Relaxed structures from a DFT study of interstitial Zn at the As core of the Lomer edge dislocation in GaAs (F-43m)

They can include metastable forms and reference structures, such as a clean host or a free molecule. Learned potentials proposed many of the starting structures, and made any amorphous part.

The defect in the dipole's cell (As280Ga280Zn, charge +1, net moment 0.6 μB), relaxed in r2SCAN:
561
Lattice="19.9079 -20.1493 -2.0116 19.9108 20.1493 1.9971 0 0 16.0337" pbc="T T T"
Ga 19.962 -18 -0.004
As 22.052 -16.563 -0.009
As 18.095 -16.494 -0.005
Ga 24.436 -12.286 -0.01
Ga 20.447 -12.246 -0.009
Ga 16.55 -12.138 -0.007
Ga 12.634 -11.976 -0.005
As 26.513 -10.887 -0.009
As 18.536 -10.752 -0.008
As 22.459 -10.812 -0.01
As 10.617 -10.672 -0.004
As 14.64 -10.675 -0.007
Ga 8.626 -6.675 -0.001
Ga 12.6 -6.674 -0.007
Ga 16.502 -6.564 -0.007
Ga 20.371 -6.479 -0.009
Ga 24.379 -6.473 -0.009
Ga 28.473 -6.388 -0.02
Ga 32.572 -6.385 -0.019
As 10.614 -5.364 -0.003
As 6.721 -5.226 -0.001
As 14.506 -5.224 -0.006
As 18.358 -5.037 -0.007
As 22.317 -5.029 -0.008
As 26.352 -4.981 -0.008
As 34.696 -4.982 -0.009
As 30.52 -4.883 -0.005
Ga 9.393 -1.243 -0.003
Ga 11.826 -1.244 -0.002
Ga 5.554 -0.825 -0.001
Ga 15.67 -0.824 -0.005
Ga 1.553 -0.743 -0.001
Ga 19.678 -0.743 -0.007
Ga 23.694 -0.702 -0.007
Ga 37.365 -0.703 -0.013
Ga 27.685 -0.597 0.003
Ga 33.41 -0.587 0.006
Ga 30.568 -1.496 0.152
As 19.563 -19.4 1.998
Ga 18.303 -15.084 2.001
Ga 22.264 -15.14 1.996
As 20.338 -13.666 1.997
As 24.351 -13.739 1.994
As 16.481 -13.513 1.998
Ga 18.536 -9.36 1.997
Ga 22.46 -9.367 1.995
Ga 26.506 -9.394 1.995
Ga 30.524 -9.4 1.994
Ga 10.616 -9.33 2
Ga 14.632 -9.33 1.997
As 8.606 -8.016 2.003
As 12.626 -8.015 1.998
As 16.582 -7.931 1.997
As 20.475 -7.9 1.996
As 24.467 -7.931 1.996
As 28.512 -7.874 1.998
Ga 10.608 -4.033 2.001
Ga 6.838 -3.866 2.004
Ga 14.384 -3.864 1.998
Ga 18.155 -3.627 1.997
Ga 22.113 -3.599 1.997
Ga 26.185 -3.517 1.993
Ga 34.863 -3.514 1.987
As 8.786 -2.517 2
As 12.436 -2.518 2.004
As 5.118 -2.215 2.003
As 16.107 -2.213 1.999
As 20.037 -2.146 1.998
As 24.031 -2.115 1.996
As 37.018 -2.114 1.991
As 28.161 -2.01 2.002
As 32.888 -2.003 1.994
Ga 8.186 1.906 2.001
Ga 13.037 1.906 2.002
Ga 4.06 2.098 2.004
Ga 17.168 2.096 2
Ga 21.18 2.147 2.001
Ga 25.109 2.223 2.015
Ga 35.953 2.235 2.013
Ga 28.795 2.683 2.013
Ga 32.27 2.684 2.009
As 10.614 3.103 2.002
As 6.245 3.464 2.001
As 14.984 3.46 2.003
As 19.089 3.582 2.001
As 23.054 3.646 2.001
As 26.769 3.932 1.998
As 34.29 3.941 1.994
As 30.532 4.276 1.993
Ga 8.602 7.716 2.002
Ga 12.63 7.716 2.001
Ga 16.704 7.861 2.002
Ga 20.695 7.898 2
Ga 24.593 8.006 1.998
Ga 28.512 8.17 1.995
As 10.616 9.24 2.003
As 14.628 9.261 2.002
As 18.683 9.332 2.001
As 22.607 9.392 1.999
As 26.504 9.47 1.997
Ga 24.637 13.582 1.998
Ga 16.762 13.675 2
Ga 20.769 13.668 1.999
As 18.823 15.119 1.999
As 22.782 15.108 1.998
Zn 30.466 -3.498 2.053
Ga 19.956 -18.001 4.002
As 22.048 -16.565 3.999
As 18.084 -16.502 4.003
Ga 24.437 -12.285 3.998
Ga 20.448 -12.245 4.001
Ga 16.55 -12.138 4.002
Ga 12.634 -11.975 4.004
As 26.513 -10.887 3.999
As 18.536 -10.752 4.001
As 22.459 -10.812 3.999
As 10.616 -10.671 4.005
As 14.64 -10.675 4.001
Ga 8.626 -6.675 4.007
Ga 12.6 -6.674 4.002
Ga 16.503 -6.563 4.001
Ga 20.373 -6.478 4
Ga 24.385 -6.468 3.999
Ga 28.484 -6.388 4.019
Ga 32.565 -6.386 4.015
As 10.615 -5.364 4.005
As 6.721 -5.227 4.008
As 14.507 -5.224 4.003
As 18.359 -5.037 4.001
As 22.319 -5.029 4
As 26.361 -4.978 3.996
As 34.687 -4.976 3.992
As 30.522 -4.897 4.031
Ga 9.393 -1.243 4.005
Ga 11.826 -1.244 4.007
Ga 5.551 -0.825 4.007
Ga 15.672 -0.823 4.004
Ga 1.545 -0.743 4.009
Ga 19.684 -0.742 4.003
Ga 23.715 -0.697 4.003
Ga 37.335 -0.695 3.997
Ga 27.783 -0.613 3.995
Ga 33.273 -0.609 3.987
As 7.747 0.525 4.005
As 13.478 0.523 4.007
As 3.679 0.695 4.007
As 17.549 0.694 4.004
As 21.577 0.747 4.003
As 25.601 0.83 4.009
As 35.455 0.837 4.003
As 29.284 1.333 4.003
As 31.775 1.337 4.001
Ga 10.615 4.632 4.006
Ga 6.407 4.908 4.006
Ga 14.822 4.906 4.006
Ga 18.876 5.005 4.006
Ga 22.842 5.058 4.007
Ga 26.679 5.306 4.003
Ga 34.378 5.312 4
Ga 30.531 5.577 3.999
As 8.583 6.211 4.006
As 12.648 6.21 4.006
As 16.789 6.406 4.007
As 20.806 6.476 4.006
As 24.664 6.63 4.002
As 28.519 6.836 3.998
As 32.538 6.841 3.996
Ga 14.635 10.755 4.005
Ga 18.68 10.779 4.005
Ga 22.605 10.786 4.003
Ga 26.51 10.816 4.001
As 16.674 12.217 4.005
As 20.666 12.245 4.003
As 24.559 12.213 4.002
As 12.628 12.274 4.009
Ga 22.983 16.52 4.002
Ga 19.027 16.551 4.003
As 21.102 18.003 4.001
As 19.554 -19.403 6.004
Ga 18.3 -15.088 6.005
Ga 22.262 -15.141 6.003
As 20.335 -13.669 6.004
As 24.35 -13.74 6.002
As 16.479 -13.515 6.005
Ga 18.536 -9.359 6.005
Ga 22.461 -9.366 6.003
Ga 26.5 -9.403 6.008
Ga 10.615 -9.329 6.009
Ga 14.631 -9.33 6.005
As 8.606 -8.016 6.011
As 12.626 -8.015 6.007
As 16.582 -7.931 6.006
As 20.475 -7.9 6.005
As 24.467 -7.93 6.003
As 28.504 -7.892 6.012
Ga 10.608 -4.033 6.009
Ga 6.836 -3.866 6.012
Ga 14.386 -3.863 6.006
Ga 18.161 -3.626 6.005
Ga 22.131 -3.597 6.003
Ga 26.223 -3.522 5.997
Ga 34.828 -3.521 5.995
Ga 30.526 -3.389 5.995
As 8.785 -2.517 6.008
As 12.436 -2.518 6.012
As 5.114 -2.216 6.011
As 16.111 -2.214 6.008
As 20.048 -2.147 6.006
As 24.057 -2.118 6.003
As 36.992 -2.117 5.998
As 28.222 -2.024 5.993
As 32.831 -2.022 5.988
Ga 8.185 1.906 6.01
Ga 13.038 1.905 6.011
Ga 4.058 2.097 6.012
Ga 17.171 2.096 6.008
Ga 21.185 2.146 6.008
Ga 25.119 2.212 6.011
Ga 35.938 2.219 6.005
Ga 28.797 2.68 6.002
Ga 32.264 2.68 6
As 10.614 3.103 6.01
As 6.243 3.464 6.009
As 14.985 3.46 6.011
As 19.092 3.581 6.009
As 23.061 3.642 6.01
As 26.772 3.93 6.004
As 34.285 3.936 6.001
As 30.53 4.277 6.002
Ga 8.602 7.717 6.011
Ga 12.63 7.717 6.01
Ga 16.703 7.861 6.01
Ga 20.694 7.899 6.01
Ga 24.593 8.007 6.007
Ga 28.512 8.17 6.003
As 10.616 9.241 6.01
As 14.627 9.262 6.01
As 18.682 9.333 6.01
As 22.606 9.393 6.008
As 26.504 9.47 6.005
Ga 24.636 13.582 6.007
Ga 16.756 13.682 6.007
Ga 20.767 13.669 6.008
As 18.821 15.12 6.006
As 22.781 15.108 6.006
Ga 19.953 -18.002 8.007
As 22.046 -16.566 8.006
As 18.08 -16.505 8.006
Ga 24.434 -12.289 8.007
Ga 20.447 -12.245 8.006
Ga 16.549 -12.138 8.008
Ga 12.633 -11.975 8.011
As 26.51 -10.894 8.008
As 18.535 -10.752 8.009
As 22.459 -10.812 8.006
As 10.616 -10.671 8.013
As 14.64 -10.675 8.01
Ga 8.626 -6.674 8.016
Ga 12.6 -6.673 8.01
Ga 16.504 -6.563 8.009
Ga 20.374 -6.477 8.008
Ga 24.382 -6.471 8.006
Ga 28.47 -6.383 8.007
Ga 32.581 -6.383 8.006
As 10.614 -5.364 8.014
As 6.72 -5.226 8.016
As 14.507 -5.224 8.011
As 18.36 -5.037 8.009
As 22.321 -5.028 8.008
As 26.358 -4.976 8.004
As 34.692 -4.977 8.002
As 30.525 -4.856 8.013
Ga 9.393 -1.243 8.013
Ga 11.826 -1.243 8.015
Ga 5.548 -0.825 8.015
Ga 15.675 -0.823 8.011
Ga 1.539 -0.743 8.015
Ga 19.691 -0.743 8.01
Ga 23.728 -0.7 8.007
Ga 37.323 -0.698 8.001
Ga 27.82 -0.627 7.999
Ga 33.235 -0.627 7.995
As 7.745 0.524 8.013
As 13.48 0.522 8.015
As 3.675 0.694 8.015
As 17.553 0.693 8.012
As 21.585 0.745 8.01
As 25.621 0.818 8.008
As 35.433 0.823 8
As 29.285 1.34 8.005
As 31.773 1.341 8.004
Ga 10.615 4.631 8.014
Ga 6.406 4.907 8.014
Ga 14.823 4.905 8.014
Ga 18.877 5.005 8.013
Ga 22.844 5.056 8.012
Ga 26.681 5.304 8.007
Ga 34.375 5.309 8.003
Ga 30.53 5.577 8.006
As 8.583 6.209 8.014
As 12.649 6.209 8.014
As 16.79 6.405 8.014
As 20.808 6.475 8.013
As 24.666 6.629 8.01
As 28.519 6.836 8.007
As 32.537 6.841 8.005
Ga 10.617 10.742 8.018
Ga 14.641 10.747 8.018
Ga 18.68 10.78 8.013
Ga 22.604 10.787 8.012
Ga 26.511 10.815 8.01
As 16.674 12.218 8.012
As 20.666 12.246 8.012
As 24.56 12.213 8.011
As 12.636 12.259 8.021
Ga 22.976 16.521 8.01
Ga 19.01 16.552 8.01
As 21.091 18.001 8.009
As 19.558 -19.402 10.011
Ga 18.302 -15.085 10.006
Ga 22.262 -15.143 10.01
As 20.337 -13.667 10.009
As 24.348 -13.743 10.01
As 16.48 -13.514 10.012
Ga 18.536 -9.36 10.012
Ga 22.46 -9.368 10.01
Ga 26.5 -9.402 10.01
Ga 10.616 -9.33 10.017
Ga 14.632 -9.33 10.013
As 8.606 -8.016 10.02
As 12.626 -8.015 10.015
As 16.582 -7.931 10.014
As 20.475 -7.9 10.012
As 24.466 -7.931 10.01
As 28.509 -7.885 10.008
Ga 10.608 -4.033 10.017
Ga 6.835 -3.865 10.021
Ga 14.386 -3.863 10.014
Ga 18.162 -3.626 10.013
Ga 22.132 -3.598 10.012
Ga 26.222 -3.524 10.009
Ga 34.83 -3.524 10.007
Ga 30.527 -3.361 10.003
As 8.785 -2.517 10.016
As 12.437 -2.518 10.021
As 5.113 -2.216 10.019
As 16.112 -2.214 10.016
As 20.049 -2.147 10.014
As 24.058 -2.118 10.012
As 36.991 -2.117 10.006
As 28.221 -2.023 10.01
As 32.832 -2.023 10.009
Ga 8.184 1.905 10.017
Ga 13.039 1.905 10.018
Ga 4.056 2.096 10.019
Ga 17.172 2.095 10.015
Ga 21.187 2.145 10.013
Ga 25.125 2.208 10.008
Ga 35.931 2.213 9.999
Ga 28.796 2.679 10.006
Ga 32.264 2.679 10.006
As 10.614 3.101 10.018
As 6.242 3.463 10.017
As 14.986 3.459 10.019
As 19.093 3.58 10.017
As 23.064 3.639 10.014
As 26.772 3.931 10.011
As 34.285 3.936 10.007
As 30.53 4.276 10.009
Ga 8.602 7.713 10.019
Ga 12.631 7.713 10.019
Ga 16.706 7.858 10.019
Ga 20.695 7.899 10.016
Ga 24.593 8.007 10.013
Ga 28.513 8.17 10.012
As 10.617 9.236 10.019
As 14.631 9.255 10.019
As 18.683 9.333 10.017
As 22.607 9.393 10.015
As 26.505 9.47 10.014
Ga 24.636 13.582 10.015
Ga 16.76 13.678 10.015
Ga 20.767 13.67 10.016
As 18.819 15.121 10.014
As 22.78 15.109 10.014
Ga 19.961 -18.001 12.013
As 22.05 -16.564 12.015
As 18.094 -16.495 12.011
Ga 24.434 -12.289 12.014
Ga 20.447 -12.247 12.014
Ga 16.55 -12.138 12.016
Ga 12.634 -11.976 12.019
As 26.511 -10.892 12.013
As 18.536 -10.752 12.017
As 22.458 -10.813 12.014
As 10.617 -10.672 12.021
As 14.64 -10.675 12.018
Ga 8.626 -6.675 12.024
Ga 12.6 -6.674 12.018
Ga 16.503 -6.563 12.018
Ga 20.372 -6.478 12.016
Ga 24.378 -6.474 12.015
Ga 28.459 -6.396 12.012
Ga 32.59 -6.395 12.013
As 10.614 -5.364 12.022
As 6.721 -5.226 12.024
As 14.507 -5.224 12.019
As 18.359 -5.037 12.018
As 22.319 -5.028 12.017
As 26.353 -4.979 12.014
As 34.695 -4.978 12.013
As 30.524 -4.881 11.981
Ga 9.393 -1.243 12.021
Ga 11.826 -1.243 12.023
Ga 5.55 -0.825 12.023
Ga 15.674 -0.824 12.02
Ga 1.542 -0.744 12.023
Ga 19.688 -0.743 12.018
Ga 23.72 -0.699 12.014
Ga 37.33 -0.697 12.008
Ga 27.802 -0.618 12.01
Ga 33.251 -0.616 12.01
As 7.746 0.524 12.021
As 13.479 0.522 12.024
As 3.676 0.694 12.023
As 17.552 0.693 12.02
As 21.581 0.746 12.018
As 25.611 0.823 12.013
As 35.444 0.829 12.005
As 29.284 1.337 12.01
As 31.773 1.34 12.01
Ga 10.615 4.629 12.022
Ga 6.405 4.906 12.021
Ga 14.824 4.903 12.022
Ga 18.878 5.003 12.02
Ga 22.843 5.057 12.015
Ga 26.68 5.306 12.013
Ga 34.376 5.311 12.008
Ga 30.531 5.575 12.013
As 8.582 6.207 12.022
As 12.649 6.207 12.023
As 16.791 6.403 12.023
As 20.807 6.475 12.02
As 24.665 6.63 12.017
As 28.52 6.835 12.016
As 32.537 6.84 12.012
Ga 10.617 10.741 12.023
Ga 14.642 10.747 12.021
Ga 18.682 10.778 12.021
Ga 22.605 10.786 12.019
Ga 26.51 10.816 12.018
As 16.675 12.216 12.02
As 20.666 12.246 12.019
As 24.559 12.214 12.019
As 12.633 12.265 12.019
Ga 22.975 16.521 12.018
Ga 19.009 16.551 12.019
As 21.09 18.001 12.017
As 19.575 -19.397 14.021
Ga 18.302 -15.084 14.02
Ga 22.264 -15.141 14.02
As 20.337 -13.667 14.02
As 24.35 -13.74 14.019
As 16.48 -13.513 14.022
Ga 18.536 -9.36 14.021
Ga 22.459 -9.369 14.019
Ga 26.499 -9.403 14.016
Ga 10.616 -9.33 14.025
Ga 14.632 -9.331 14.022
As 8.606 -8.016 14.028
As 12.626 -8.015 14.023
As 16.582 -7.931 14.022
As 20.474 -7.901 14.02
As 24.465 -7.933 14.019
As 28.505 -7.89 14.016
Ga 10.608 -4.033 14.026
Ga 6.837 -3.866 14.029
Ga 14.385 -3.864 14.023
Ga 18.158 -3.627 14.022
Ga 22.121 -3.6 14.022
Ga 26.191 -3.532 14.022
Ga 34.859 -3.531 14.023
Ga 30.514 -3.443 13.997
As 8.785 -2.517 14.025
As 12.436 -2.518 14.029
As 5.116 -2.215 14.028
As 16.109 -2.213 14.025
As 20.042 -2.146 14.023
As 24.041 -2.114 14.022
As 37.008 -2.114 14.016
As 28.179 -2.02 14.018
As 32.872 -2.014 14.022
Ga 8.185 1.906 14.026
Ga 13.038 1.905 14.027
Ga 4.059 2.097 14.027
Ga 17.169 2.095 14.024
Ga 21.181 2.146 14.02
Ga 25.11 2.222 14.004
Ga 35.952 2.234 13.991
Ga 28.794 2.682 14.004
Ga 32.271 2.683 14.004
As 10.614 3.102 14.027
As 6.244 3.463 14.026
As 14.985 3.459 14.028
As 19.09 3.581 14.025
As 23.054 3.646 14.02
As 26.769 3.933 14.018
As 34.29 3.94 14.014
As 30.532 4.274 14.021
Ga 8.601 7.713 14.026
Ga 12.631 7.713 14.026
Ga 16.706 7.858 14.025
Ga 20.696 7.897 14.024
Ga 24.594 8.006 14.022
Ga 28.512 8.17 14.02
As 10.616 9.236 14.026
As 14.63 9.257 14.024
As 18.684 9.331 14.025
As 22.607 9.392 14.023
As 26.504 9.47 14.022
Ga 24.636 13.582 14.023
Ga 16.764 13.675 14.025
Ga 20.768 13.669 14.024
As 18.822 15.12 14.023
As 22.781 15.109 14.022
As 7.748 0.525 16.03
As 13.477 0.523 16.033
As 3.683 0.695 16.032
As 17.546 0.694 16.029
As 21.568 0.75 16.027
As 25.559 0.853 16.023
As 35.516 0.869 16.016
As 29.268 1.352 16.026
As 31.799 1.35 16.024
Ga 10.615 4.631 16.031
Ga 6.406 4.907 16.03
Ga 14.823 4.905 16.031
Ga 18.876 5.005 16.03
Ga 22.843 5.057 16.028
Ga 26.68 5.304 16.025
Ga 34.378 5.31 16.021
Ga 30.53 5.577 16.023
As 8.583 6.21 16.031
As 12.648 6.209 16.031
As 16.789 6.405 16.032
As 20.807 6.475 16.029
As 24.665 6.629 16.026
As 28.519 6.835 16.024
As 32.538 6.84 16.021
Ga 10.616 10.741 16.029
Ga 14.642 10.746 16.028
Ga 18.682 10.777 16.029
Ga 22.605 10.785 16.028
Ga 26.51 10.815 16.026
As 16.676 12.215 16.029
As 20.666 12.245 16.028
As 24.559 12.213 16.027
As 12.634 12.261 16.029
Ga 19.02 16.549 16.028
Ga 22.98 16.52 16.027
As 21.097 18.002 16.026
